Computed values

Crystal  System  Theory  Remark  Segregation energy from an interstitial site in bulk W (negative if bound) [eV]
B at the Σ11 (113)[1-10] symmetric tilt grain boundary in bcc W  most stable interstitial site, one solute atom per 1.00 nm²  r²SCAN  this method missed its lab check  -4.48